r2SCAN run on amorphous In-Ga-Zn oxide (In:Ga:Zn = 2:3:1), nearest metal to an H on metal at an O vacancy holding one H (charge -1; with two electrons trapped on metals) (remark: such values missed their lab check; a learned potential made the glass; some sites may ionize in a larger cell; some sites include a lasting rearrangement of the glass; most sites are probably less stable than at charge +1) finished: ⁶⁷Zn QCC magnitude (C_Q), avg. of 4 sites where the metal is Zn = 30.1 MHz, smallest absolute ⁶⁷Zn quadrupole coupling constant C_Q among 4 sites occupied by Zn = 17.4 MHz, highest absolute value of C_Q(⁶⁷Zn) across 4 Zn-occupied sites = 48.7 MHz, ⁶⁷Zn C_Q magnitude std. dev. (1σ, 4 Zn sites) = 15.3 MHz